DFT results

When the etch step (*F)2(*O)2(*OH)Zn → the surface without it + ZnF2(g) (ZnF2 leaving; once the site has reacted with 2 HF) on bare amorphous InGaZnO4 (1.16 nm² cell) is calculated with rev-vdW-DF2//r2SCAN+rVV10 (remark: not checked against measurements; one patch of a glass that a learned potential made; other bonds change too), the reaction energy (to the separated products) is 2.36 eV.